{"compound": "Cr₃Cs₂O₁₂Th", "space_group": "R3, no. 146", "method": "r2SCAN", "calculated energy band gap [eV]": 3.08}
{"compound": "KBi2CdO6", "space_group": "P-1", "method": "HSE06", "calculated energy band gap [eV]": 1.66}